DFT results

Calculations on SbTaF8 (P2/m) with SevenNet-0+D3(BJ) (machine-learned potential) (remark: without LO-TO splitting) yield a highest phonon wavenumber at q = 0 (without LO–TO splitting) of 681 cm⁻¹.

Calculations on In$_5$N$_2$Sb$_3$ (R3m, rhombohedral) with GGA-PBE yield an atomic volume of 28 Å³ per atom.

Calculations on Sr$_2$TiSnO$_6$ (I4/m, tetragonal) (uniaxially strained by +2% along [001]) with HSE yield a calculated minimum vertical band gap of 4.325 eV.

With r²SCAN, we obtain for BaSc$_2$HfO$_6$ (P4/mmm, tetragonal) (remark: doubtful: it includes the strain energy of another functional's geometry) a heat of formation of -3.2 eV per atom.

Calculations on ZrTaWSi$_6$ (P2, monoclinic) (uniaxially strained by -1.5% along [010]) with GGA-PBE yield a DOS near E$_F$ (about ±0.2 eV) of 0.302 states/eV per atom.

With HSE06@PBE, we obtain for Ge$_3$Br$_2$I$_4$ (P$\bar{3}$m1, trigonal) (+2% biaxial (0001) strain at constant perpendicular cell length) a calculated minimum vertical band gap of 2.041 eV.

Calculations on Ge$_2$CTe$_6$ (C222, orthorhombic) with MACE-MPA-0 (machine-learned potential) yield a lowest zone-center optical phonon frequency (negative if imaginary) of -31.07 cm⁻¹.

Calculations on Sc$_2$AlN$_3$ (I4/mmm, tetragonal) (+2.4% biaxial (110) strain at constant perpendicular cell length) with PET-OMat-S+D3(BJ) (machine-learned potential) (remark: without LO-TO splitting) yield a highest phonon wavenumber at q = 0 (without LO–TO splitting) of 683 cm⁻¹.